Computed values

a 5-layer stack of BN in Ab Bc Ca Bc Ca stacking (sites lettered from the bottom, anions in capitals) was studied in rev-vdW-DF2 with spin-orbit coupling (remark: not checked against measurements), where its conduction band minimum relative to the vacuum above (at M) equals -1.631 eV, its share of the conduction band minimum on layer 1 from the bottom equals 6 %, its share of the conduction band minimum on layer 2 from the bottom equals 20 %, its share of the conduction band minimum on layer 3 from the bottom equals 52 %, its share of the conduction band minimum on layer 4 from the bottom equals 17 % and its share of the conduction band minimum on layer 5 from the bottom equals 5 %.
Nb single atom on defective free-standing 1H-MoS2 monolayer with a seven-atom vacancy (1 Mo + its 6 S neighbours) was studied in HSE06+rVV10 on r2SCAN+rVV10 geometries (remark: not checked against measurements; the empty opening is metastable; leaving the opening costs more), where its barrier to pass through the sheet from where it lands equals 0.44 eV.